DFT results

Within r2SCAN, DySe in Fm-3m is found to have a mean Bader charge on dysprosium atoms of 1.60 e and a mean Bader charge on selenium atoms of -1.60 e.

Na5LiBr6 in C2/m, no. 12 was studied in HSE06, where its computed band gap equals 5.57 eV.

Within r2SCAN, Nb2MoRh in P4/mmm (remark: metallic, and in good metals electrons carry most of the heat) is found to have a B/G ratio of 2.89, a speed of longitudinal sound waves of 5.85 km s⁻¹, a transverse elastic wave velocity vt of 2.85 km s⁻¹, an average speed of sound of 3.20 km s⁻¹, a θD of 376 K and a κph,min of 1.0 W/(m K).

P2Se in Cm, no. 8 was studied in r2SCAN+rVV10, where its electron effective mass me* along the b direction equals 0.39 m_e, its electron effective mass at 7° from c* equals 0.56 m_e and its electron effective mass along a direction 7° from [100] equals 1.3 m_e.

Within r2SCAN, Sr2InRhO6 in P21/c, no. 14 is found to have a maximum integrated spin magnetization within an atomic sphere of 0.93 μB and a relative energy of the lowest-lying non-altermagnetic spin structure (lowest altermagnet taken as zero) of -11 meV per magnetic atom.

Within r2SCAN, ErPO4 in I41/amd, no. 141 is found to have an average QTAIM atomic volume of Er of 11.9 Å3, an average QTAIM atomic volume of P of 2.7 Å3 and an average QTAIM atomic volume of O of 13.8 Å3.

Within HSE06, KLiGa2H8 in R-3 is found to have a computed minimum vertical gap between the valence and conduction bands of 6.41 eV and a computed band gap with SOC of 6.14 eV.

YCu4Ga in Cmmm, no. 65 was studied in r2SCAN (remark: metallic, and in good metals electrons carry most of the heat), where its Wiedemann–Franz estimate of κe at T = 300 K equals 68 W/(m K), its B/G ratio equals 2.23, its speed of longitudinal sound waves equals 5.03 km s⁻¹, its transverse elastic wave velocity vt equals 2.67 km s⁻¹, its average speed of sound equals 2.98 km s⁻¹, its θD equals 360 K and its κph,min equals 0.95 W/(m K).

NiBSe3 in C2/m, no. 12 was studied in r2SCAN+rVV10, where its m*_DOS,h equals 1.4 m_e, its effective density of states in the valence band at 300 K equals 4.1e+19 cm⁻³ and its energy offset between the first and second valence bands equals 0.00 eV.

Within r2SCAN, Ti3Co2Au in P4/mmm is found to have a bulk modulus B of 155 GPa.

Within r2SCAN+rVV10, BaSr2MnSe4 in Cmcm, no. 63 is found to have a spacing between the uppermost valence band and the next one of like spin of 0.07 eV.

Cu3TaSe3S in R3m, no. 160 was studied in r2SCAN, where its G equals 25.2 GPa, its E equals 62.4 GPa, its lateral contraction ratio ν equals 0.24, its mass density equals 5.98 g/cc, its inverse volume compressibility equals 39.2 GPa and its universal elastic anisotropy index equals 0.31.

Within r2SCAN, NbPd14In in P4/mmm, no. 123 is found to have a Re(ε) at 633 nm of -14 and a dielectric loss factor ε″ at 633 nm wavelength of 26.

Within r2SCAN+rVV10 shifted to the HSE06 gap, C14H12N2O in P-1, no. 2 is found to have a n(589 nm) at 43° from c of 1.61, a RI at 589 nm (vibration direction 45° from a) of 1.95 and a principal refractive index at 589 nm (41° from b) of 2.06.

Within r2SCAN, Er2Ru3Ge5 in Ibam, no. 72 (remark: metallic, and in good metals electrons carry most of the heat) is found to have a B/G ratio of 2.00, a speed of longitudinal sound waves of 5.13 km s⁻¹, a transverse elastic wave velocity vt of 2.81 km s⁻¹, an average speed of sound of 3.14 km s⁻¹, a θD of 361 K and a κph,min of 0.90 W/(m K).

Ti3Au4In in P4/mmm, no. 123 was studied in r2SCAN, where its spectral extent of optical hyperbolicity equals 0.00 eV and its average interband ε₂ between 800 and 2500 nm equals 37.